## gas-phase reaction Mo(CO)5(CNMe) → Mo(CO)5 + CNMe, CNMe: methyl isocyanide
PBE0-D3(BJ) results
Mo-C distance to the leaving ligand in the reactant: 2.111 Å
total Wiberg-Mayer bond order to the leaving ligand: 0.64
relaxed force constant of the bond that breaks: 174 N/m
Bader charge on the leaving ligand in the reactant: -0.06 e
electronic dissociation energy to unrelaxed fragments: 203 kJ/mol